Computed values

According to r²SCAN with HSE06 band edges, Zr substituting for Lu in LuRbO<sub>2</sub> [R-3m] (remark: further charges may be stable) has a 0–0 transition energy for hole capture starting from charge state 0 of 4.38 eV, a reorganisation energy λ for hole capture by a centre of charge 0 of 0.96 eV, a ⟨ħω⟩ (h⁺ capture, initial q = 0) of 59 meV, a lower bound to the Huang-Rhys S factor for hole capture at a centre in charge state 0 of 16.3, a classical energy barrier for hole capture by multiphonon emission at charge 0 of 3.04 eV and a photoluminescence peak energy for radiative recombination of a valence-band hole with the defect in charge state 0 of 3.42 eV. At the r²SCAN with HSE06 band edges level, Ti substituting for Ta in Dion–Jacobson layered perovskite Ta<sub>3</sub>Ba<sub>2</sub>CsO<sub>10</sub> (Wyckoff 1d, x = 0.5, y = 0.5, z = 0.5) (remark: further charges may be stable) shows a ZPL of the conduction-band-to-defect transition (initial charge state 0) of 2.41 eV, a reorganisation energy λ for electron capture by a centre of charge 0 of 1.03 eV, a mean phonon energy of the q → q − 1 electron-capture transition with q = 0 of 55 meV, a Huang–Rhys factor (lower bound) for electron capture in the 0 charge state of 18.7, a classical ΔE<sub>b</sub> for nonradiative electron capture at charge 0 of 0.46 eV and a photoluminescence peak energy for radiative recombination of a conduction-band electron with the defect in charge state 0 of 1.38 eV. According to r²SCAN with HSE06 band edges, H at an interstitial site in caesium hexafluoroantimonate [R-3] (remark: further charges may be stable) has a 0–0 transition energy for hole capture starting from charge state 0 of 5.56 eV, a reorganisation energy λ for hole capture by a centre of charge 0 of 2.39 eV, a ⟨ħω⟩ (h⁺ capture, initial q = 0) of 53 meV, a classical energy barrier for hole capture by multiphonon emission at charge 0 of 1.05 eV, a photoluminescence peak energy for radiative recombination of a valence-band hole with the defect in charge state 0 of 3.17 eV and a PL FWHM (300 K, hole capture, initial charge 0) of 0.95 eV. At the r²SCAN with HSE06 band edges level, Al substituting for Zn in WZn<sub>2</sub>O<sub>4</sub> [C2/c] shows a 0–0 transition energy for hole capture starting from charge state 0 of 1.29 eV, a reorganisation energy λ for hole capture by a centre of charge 0 of 0.61 eV, a ⟨ħω⟩ (h⁺ capture, initial q = 0) of 68 meV, a classical energy barrier for hole capture by multiphonon emission at charge 0 of 0.19 eV, a photoluminescence peak energy for radiative recombination of a valence-band hole with the defect in charge state 0 of 0.68 eV and a PL FWHM (300 K, hole capture, initial charge 0) of 0.51 eV.